Simulation summary

Calculations on intermetallic La2Pd4PtSn3 in P-4m2 with r2SCAN meta-GGA yield an interband ε_2 at 3 eV of 7.9 and an interband ε_2 at 5 eV of 7.0.